Task: estimate the rev-vdW-DF2 result for the saddle point for Cl migration into the Rh(110) surface (chlorine at 1.6 atoms/nm², between the lowest-energy surface site and the lowest-energy site 2.15–4.3 Å deep).
Answer: vibrational frequency of Cl in the fixed host (lower of two modes across the path) 372 cm⁻¹ and vibrational frequency of Cl in the fixed host (higher of two modes across the path) 388 cm⁻¹

Q: What does r²SCAN give for a single Cl atom inserted into amorphous Ir₄₅Ta₅₅ (in a single cell, at the most stable site, nearest Ta atoms at 2.41, 2.42, 2.49, 2.52, 2.52, 2.69 Å) (remark: a most stable site has a host atom moved to another place, and a lower one may have been missed; a learned potential made the glass)?
A: The vibrational frequency of Cl in the fixed host (lowest of three modes) is 242 cm⁻¹, the vibrational frequency of Cl in the fixed host (middle of three modes) is 314 cm⁻¹ and the vibrational frequency of Cl in the fixed host (highest of three modes) is 327 cm⁻¹.

Task: estimate the rev-vdW-DF2 result for the transition state for diffusion of Cl into the Mo/Si-terminated tetragonal MoSi2(110) surface (chlorine at 1.9 atoms/nm², between the lowest-energy surface site and the lowest-energy site 2.15–4.3 Å deep) (remark: the saddle leads to a state with a displaced host atom).
Answer: vibrational frequency of Cl in the fixed host (lower of two modes across the path) 298 cm⁻¹ and vibrational frequency of Cl in the fixed host (higher of two modes across the path) 350 cm⁻¹

Task: estimate the rev-vdW-DF2 result for an adatom of chlorine on the (100)-oriented copper surface (Cl areal density 1.7 nm⁻², minimum-energy site).
Answer: vibrational frequency of Cl in the fixed host (lowest of three modes) 39 cm⁻¹, vibrational frequency of Cl in the fixed host (middle of three modes) 74 cm⁻¹ and vibrational frequency of Cl in the fixed host (highest of three modes) 186 cm⁻¹